formula  symmetry  theory  remark  result
SrAg<sub>2</sub>SnS<sub>4</sub>  #23  HSE06 + spin-orbit coupling  -  S<sub>undoped</sub>(600 K) with DOS scattering -459 uV/K; S<sub>undoped</sub>(900 K) with DOS scattering -305 uV/K
Ba<sub>2</sub>ZrTiN<sub>4</sub>  #99  HSE06 + spin-orbit coupling  -  S<sub>undoped</sub>(900 K) with DOS scattering -982 uV/K
ordered Hg<sub>0.5</sub>Zn<sub>0.5</sub>Se  #33  HSE06 + spin-orbit coupling  -  S<sub>undoped</sub>(600 K) with DOS scattering -801 uV/K; S<sub>undoped</sub>(900 K) with DOS scattering -528 uV/K
CaZnPb  #186  r2SCAN + spin-orbit coupling  The undoped crystal's own electrons and holes change the coefficient by 10 μV/K or more up to 10²⁰ per cm³ at 300 K, up to 10²⁰ at 600 K and up to 10²¹ at 900 K, and the second set's often at heavier doping and lower temperature too. Those values, of which some even have their sign reversed, hang on the overlap, and on giving electrons and holes the same relaxation time. r2SCAN can close a real gap. HSE06 gives these bands no gap  S<sub>undoped</sub>(300 K) with DOS scattering 3 uV/K; S<sub>undoped</sub>(600 K) with DOS scattering 5 uV/K; S<sub>undoped</sub>(900 K) with DOS scattering 9 uV/K
Zr<sub>2</sub>TlC  #194  r2SCAN + spin-orbit coupling  The undoped crystal's own electrons and holes change the coefficient by 10 μV/K or more up to 10²¹ per cm³ at 300 K, up to 10²¹ at 600 K and up to 10²¹ at 900 K, and the second set's often at heavier doping and lower temperature too. Those values hang on the overlap, and on giving electrons and holes the same relaxation time. r2SCAN can close a real gap. HSE06 gives these bands no gap  S<sub>undoped</sub>(300 K) with DOS scattering -16 uV/K; S<sub>undoped</sub>(600 K) with DOS scattering -15 uV/K; S<sub>undoped</sub>(900 K) with DOS scattering -13 uV/K
SrCuP  P63/mmc  r2SCAN + spin-orbit coupling  The undoped crystal's own electrons and holes change the coefficient by 10 μV/K or more up to 10²⁰ per cm³ at 300 K, up to 10²⁰ at 600 K and up to 10²⁰ at 900 K, and the second set's often at heavier doping and lower temperature too. Those values hang on the overlap, and on giving electrons and holes the same relaxation time. r2SCAN can close a real gap. HSE06 gives these bands a gap of 0.35 eV  S<sub>undoped</sub>(300 K) with DOS scattering 80 uV/K; S<sub>undoped</sub>(600 K) with DOS scattering 74 uV/K; S<sub>undoped</sub>(900 K) with DOS scattering 67 uV/K
KCu<sub>2</sub>NbS<sub>4</sub>  #40  r2SCAN + spin-orbit coupling  -  S<sub>undoped</sub>(900 K) with DOS scattering 450 uV/K
BaCuBi  #194  r2SCAN + spin-orbit coupling  The undoped crystal's own electrons and holes change the coefficient by 10 μV/K or more up to 10²⁰ per cm³ at 300 K, up to 10²⁰ at 600 K and up to 10²⁰ at 900 K, and the second set's often at heavier doping and lower temperature too. Those values, of which some even have their sign reversed, hang on the overlap, and on giving electrons and holes the same relaxation time. r2SCAN can close a real gap  S<sub>undoped</sub>(300 K) with DOS scattering 80 uV/K; S<sub>undoped</sub>(600 K) with DOS scattering 73 uV/K; S<sub>undoped</sub>(900 K) with DOS scattering 60 uV/K
CsAu<sub>3</sub>Se<sub>2</sub>  #164  r2SCAN + spin-orbit coupling  -  S<sub>undoped</sub>(900 K) with DOS scattering 42 uV/K
Ca2CdP2  Cmc21  r2SCAN + spin-orbit coupling  -  S<sub>undoped</sub>(900 K) with DOS scattering 90 uV/K
Mo3RbSe3  P63/m, no. 176  r2SCAN + spin-orbit coupling  The undoped crystal's own electrons and holes change the coefficient by 10 μV/K or more up to 10²⁰ per cm³ at 300 K, up to 10²⁰ at 600 K and up to 10²⁰ at 900 K, and the second set's often at heavier doping and lower temperature too. Those values, of which some even have their sign reversed, hang on the gap, and on giving electrons and holes the same relaxation time. r2SCAN can close a real gap. HSE06 gives these bands no gap  S<sub>undoped</sub>(300 K) with DOS scattering -13 uV/K; S<sub>undoped</sub>(600 K) with DOS scattering -3 uV/K; S<sub>undoped</sub>(900 K) with DOS scattering 1 uV/K
CuAuIn<sub>2</sub>Se<sub>4</sub>  #121  r2SCAN + spin-orbit coupling  The undoped crystal's own electrons and holes change the coefficient by 10 μV/K or more up to 10¹⁹ per cm³ at 300 K, up to 10²⁰ at 600 K and up to 10²⁰ at 900 K, and the second set's often at heavier doping and lower temperature too. Those values, of which some even have their sign reversed, hang on the gap, and on giving electrons and holes the same relaxation time. r2SCAN usually makes a gap too narrow. HSE06 gives these bands a gap of 0.22 eV  S<sub>undoped</sub>(300 K) with DOS scattering -87 uV/K; S<sub>undoped</sub>(600 K) with DOS scattering -67 uV/K; S<sub>undoped</sub>(900 K) with DOS scattering -56 uV/K
Sr<sub>2</sub>GaGeP  #11  r2SCAN + spin-orbit coupling  The undoped crystal's own electrons and holes change the coefficient by 10 μV/K or more up to 10¹⁸ per cm³ at 300 K, up to 10¹⁹ at 600 K and up to 10²⁰ at 900 K, and the second set's often at heavier doping and lower temperature too. Those values hang on the gap, and on giving electrons and holes the same relaxation time. r2SCAN usually makes a gap too narrow. HSE06 gives these bands a gap of 0.39 eV  S<sub>undoped</sub>(300 K) with DOS scattering 259 uV/K; S<sub>undoped</sub>(600 K) with DOS scattering 158 uV/K; S<sub>undoped</sub>(900 K) with DOS scattering 120 uV/K
SrZnSn  #194  r2SCAN + spin-orbit coupling  The undoped crystal's own electrons and holes change the coefficient by 10 μV/K or more up to 10²⁰ per cm³ at 300 K, up to 10²⁰ at 600 K and up to 10²⁰ at 900 K, and the second set's often at heavier doping and lower temperature too. Those values, of which some even have their sign reversed, hang on the overlap, and on giving electrons and holes the same relaxation time. r2SCAN can close a real gap. HSE06 gives these bands no gap  S<sub>undoped</sub>(300 K) with DOS scattering 106 uV/K; S<sub>undoped</sub>(600 K) with DOS scattering 83 uV/K; S<sub>undoped</sub>(900 K) with DOS scattering 64 uV/K
InSbTe<sub>3</sub>  #11  r2SCAN + spin-orbit coupling  The undoped crystal's own electrons and holes change the coefficient by 10 μV/K or more up to 10²⁰ per cm³ at 300 K, up to 10²¹ at 600 K and up to 10²¹ at 900 K, and the second set's often at heavier doping and lower temperature too. Those values, of which some even have their sign reversed, hang on the overlap, and on giving electrons and holes the same relaxation time. r2SCAN can close a real gap. HSE06 gives these bands no gap  S<sub>undoped</sub>(300 K) with DOS scattering -37 uV/K; S<sub>undoped</sub>(600 K) with DOS scattering -63 uV/K; S<sub>undoped</sub>(900 K) with DOS scattering -67 uV/K
orthorhombic SiP<sub>2</sub>  #55  HSE06 + spin-orbit coupling  -  S<sub>undoped</sub>(900 K) with DOS scattering -513 uV/K